Calculations on gaseous GaHMe⁺ (singlet, cation of: hydrido(methyl)gallium) with ωB97X-D3(BJ) yield a Ga–H distance (center to ligand) of 1.524 Å, a distance between Ga and C of 1.900 Å and a ∠C–Ga–H of 180 deg.